Simulation summary

formula & space group & system & functional & result & measured \\
\hline
monoclinic Ba$_2$Ca(BO$_3$)$_2$ & C2/m & (001) surface & r2SCAN & E$_{surf}$ 0.4 J/m² & - \\
LuCu2Ga & P63/mmc & - & r2SCAN & formation energy per atom -0.4 eV per atom & - \\
tetragonal NaRh$_4$As$_3$ & P4/mmm & - & r2SCAN & formation energy per atom -0.6 eV per atom & - \\
orthorhombic Zr$_{31}$NbGa$_{16}$ & Fmm2 & - & r2SCAN & formation energy per atom -0.5 eV per atom & - \\
tetragonal ScPd$_5$Ge & P4/mmm & (001) surface & RPBE & H adsorption energy (RPBE) -0.32 eV & - \\
rock salt YBi & Fm$\bar{3}$m & - & r2SCAN+rVV10 & formation energy per atom -1.1 eV per atom & formation enthalpy -44 kcal/mol (NaCl type) \\
CaZn2F6 & Pbcn & ion: Mn2+ & r2SCAN+U, scaled to measurement & r2SCAN+U-derived photon energy of Mn(II) emission 2.251 eV & - \\
monoclinic Mn$_4$Pt$_{10}$ZnGe & P2/m & - & r2SCAN & max. atomic moment 4.10 μB; magnetic polarization J 0.00 T; unsigned degree of spin polarisation at E$_F$ 0.00 %; E(lowest non-FM order) − E(FM) -9 meV per magnetic atom & - \\